Relaxed structures from a DFT study of W on Hf's site next to interstitial O in HfO2 (P21/c)

They can include metastable forms, forms that only their symmetry keeps from distorting, and reference structures, such as a clean host or a free molecule. Many lattices were held, and may come from another functional. Learned potentials proposed many of the starting structures, and made any amorphous part.

A supercell with the defect (47 Hf, 97 O and 1 W atoms, charge +1, net moment 1 μB), relaxed in HSE06:
145
Lattice="-4.2489 10.3633 -5.2169 4.2489 10.3633 5.2169 11.0918 -5.1816 -5.2374" pbc="T T T"
Hf 7.878 5.305 -8.998
O 6.334 6.471 -7.967
O 6.673 3.839 -7.725
O 6.659 9.007 -7.727
O 8.512 0.96 -7.079
O 3.401 6.089 -7.063
O 8.686 5.999 -7
O 8.481 11.214 -7.032
Hf 5.097 4.971 -6.772
Hf 5.087 10.124 -6.753
Hf 7.26 2.366 -6.315
Hf 7.323 7.543 -6.317
Hf 2.178 7.565 -6.308
O 9.029 -1.695 -6.036
O 3.92 3.479 -6.04
O 9.031 8.615 -6.042
O 3.905 8.65 -6.016
O 9.008 3.64 -5.869
O 10.884 -3.944 -5.375
O 5.752 1.261 -5.353
O 10.796 6.311 -5.43
O 5.757 6.433 -5.361
O 10.842 11.583 -5.356
O 10.834 1.284 -5.345
O 0.622 6.418 -5.323
O 0.658 11.648 -5.336
O 5.745 11.597 -5.332
O 6.228 3.921 -5.113
O 1.148 9.074 -5.062
O 6.247 9.071 -5.132
O -1.399 9.81 -5.105
O 8.067 1.716 -4.458
O 2.953 6.871 -4.441
O 8.068 6.864 -4.447
O -2.217 12.144 -4.366
O 2.95 12.071 -4.429
O 8.053 12.071 -4.425
Hf -0.517 8.022 -4.25
Hf 9.804 -2.398 -4.15
Hf 4.646 7.975 -4.151
Hf 4.639 2.816 -4.141
Hf 9.76 2.777 -4.053
Hf 9.746 7.998 -4.136
Hf -0.466 13.158 -4.14
Hf 4.662 13.169 -4.142
Hf 9.759 13.171 -4.146
Hf 6.878 0.203 -3.686
Hf 11.996 0.205 -3.705
Hf 1.745 5.411 -3.704
Hf 6.875 5.386 -3.688
Hf 11.999 5.394 -3.673
Hf 1.766 10.599 -3.713
Hf 6.866 10.57 -3.706
Hf 11.977 10.587 -3.726
Hf 6.879 15.775 -3.701
O 8.604 -0.894 -3.42
O 3.459 4.3 -3.407
O 8.574 4.277 -3.359
O 3.449 9.459 -3.4
O 8.587 9.47 -3.419
O 3.486 14.674 -3.431
O 8.601 14.677 -3.428
O -1.718 9.236 -2.95
O 10.427 6.523 -2.754
O 5.317 1.344 -2.731
O 10.43 1.317 -2.714
O 5.314 6.512 -2.736
O 0.213 6.608 -2.737
O 0.124 11.623 -2.719
O 5.308 11.691 -2.733
O 10.417 11.697 -2.73
O 5.303 16.877 -2.72
O 5.784 -1.318 -2.492
O 10.907 3.838 -2.501
O 0.648 3.875 -2.499
O 5.782 3.854 -2.505
O 5.781 9.027 -2.515
O 10.907 9.049 -2.505
O 0.659 14.161 -2.519
O 5.789 14.217 -2.506
O 0.583 9.163 -2.342
O 2.514 0.994 -1.919
O 7.645 0.886 -1.835
O 2.497 6.056 -1.811
O 7.621 6.061 -1.805
O 12.729 6.056 -1.824
O 2.503 11.249 -1.836
O 7.618 11.232 -1.833
O 2.418 16.29 -1.79
Hf 4.147 -0.184 -1.514
Hf -0.906 4.994 -1.529
Hf 4.217 4.961 -1.532
Hf 9.331 4.969 -1.51
Hf 4.216 10.148 -1.542
Hf 9.323 10.14 -1.527
Hf -0.898 15.307 -1.532
Hf 4.205 15.318 -1.532
W -0.916 10.045 -1.424
Hf 1.293 17.874 -1.151
O 3.236 18.639 -1.154
Hf 1.316 2.405 -1.1
Hf 6.45 2.376 -1.103
Hf 11.567 2.361 -1.077
Hf 1.339 7.534 -1.078
Hf 6.439 7.561 -1.088
Hf 11.562 7.573 -1.085
Hf 1.318 12.717 -1.111
Hf 6.447 12.746 -1.107
O 3.034 3.479 -0.786
O 8.167 3.466 -0.796
O 13.273 3.455 -0.821
O 8.157 8.638 -0.804
O 3.015 8.665 -0.794
O 3.034 13.788 -0.824
O 4.863 6.445 -0.125
O 10 6.449 -0.114
O 4.862 11.627 -0.131
O 0.235 3.944 0.113
O 5.357 3.927 0.096
O 10.479 3.922 0.106
O 0.172 9.122 0.103
O 5.339 9.111 0.09
O 10.465 9.107 0.111
O 0.229 14.244 0.115
O 5.332 14.282 0.106
O 0.225 19.432 0.107
O 7.188 12.095 0.743
O 2.04 17.305 0.747
O 2.051 6.913 0.799
O 7.163 6.917 0.824
O 12.335 6.891 0.773
O 2.005 12.091 0.791
Hf 3.789 7.993 1.068
Hf 8.881 8.012 1.107
Hf 3.763 13.174 1.068
Hf 6.013 5.375 1.503
Hf 6.002 10.616 1.485
O 2.622 4.326 1.801
O 2.601 9.486 1.81
O 7.73 9.558 1.757
O 2.606 14.705 1.791
O 4.427 6.511 2.482
O 4.409 11.709 2.471
O 4.928 9.036 2.712
Hf 3.36 10.148 3.695
